## bare Co(0001), surface Co atom (bonded to 9 Co, and to Cl of the adsorbate; level with the adsorbate-free surface's top heavy atom; one of 6 alike) beside reacted GaCl3 (split into ClGa (on Co) and 2 × Cl (on Co)), coverage 1.19 per nm²
r2SCAN+rVV10 results
remark: other products may be lower
shortest Co–Co bond length: 2.40 angstrom
maximum Co–Co bond length: 2.52 angstrom
bond length between surface Co and adsorbate Cl: 2.32 angstrom